Calculated properties

We ran transition-state theory on RPBE//r2SCAN+rVV10 on the etch step (*Si)2(*SiCl)SiCl + Br2(g) → (*Si)2SiBrCl + *SiBrCl (Br2 breaking the Si-Si dimer bond) on Cl-terminated Si(100)-(2×1) (one Cl per dimer atom) (1.18 nm² surface cell) (remark: r2SCAN+rVV10 missed its lab check on barriers; a lower path may exist) and found that its log10 of the reaction rate per free site in s⁻¹ from the gas phase at 1 Torr and 25 °C is -21.6, its log10 of the reaction rate per free site in s⁻¹ from the gas phase at 1 Torr and 250 °C is -11.4 and its log10 of the reaction rate per free site in s⁻¹ from the gas phase at 1 Torr and 600 °C is -5.9.